NiCu3 (space group P63/mmc); r²SCAN; interband ε2 (0.5 eV): 20; interband ε2 (0.75 eV): 33; interband ε2 (1 eV): 34; interband ε2 (1.25 eV): 29; interband ε2 (1.5 eV): 25; interband ε2 (2 eV): 19
GaPdCa (space group P-62m, hexagonal); r²SCAN; interband ε2 (0.5 eV): 67; interband ε2 (0.75 eV): 66; interband ε2 (1 eV): 28; interband ε2 (1.25 eV): 25; interband ε2 (1.5 eV): 17; interband ε2 (2 eV): 12
YRhSn2 (space group Cmcm); r²SCAN; interband ε2 (3 eV): 14; interband ε2 (5 eV): 10
NiMoHf2 (space group P4/mmm, tetragonal); r²SCAN; interband ε2 (0.5 eV): 64; interband ε2 (0.75 eV): 53; interband ε2 (1 eV): 41; interband ε2 (1.25 eV): 30; interband ε2 (1.5 eV): 25; interband ε2 (2 eV): 20
Zn3NiTi2 (space group P6/mmm, hexagonal); r²SCAN; interband ε2 (3 eV): 13; interband ε2 (5 eV): 11
Zn8Cu3Ba3 (space group Immm, orthorhombic); r²SCAN; interband ε2 (0.5 eV): 65; interband ε2 (0.75 eV): 35; interband ε2 (1 eV): 26; interband ε2 (1.25 eV): 24; interband ε2 (1.5 eV): 19; interband ε2 (2 eV): 12
ordered LaGa0.5Al1.5 (space group Pmm2, orthorhombic); r²SCAN; interband ε2 (3 eV): 13; interband ε2 (5 eV): 9.6
Cu7Rh (space group Fm-3m, cubic); r²SCAN; interband ε2 (3 eV): 8.5; interband ε2 (5 eV): 5.7